DFT results

1. orthorhombic NiCo3Si8 in Cmmm, neutral missing Co atom (v_Co) (site 1 of 2), 24-atom supercell, elemental reference states: AM05 (remark: doubtful: it includes the strain energy of another functional's geometry) formation energy 2.9 eV
2. monoclinic AlSc3N4 in C2/m: HSE03 theoretical smallest direct gap 2.215 eV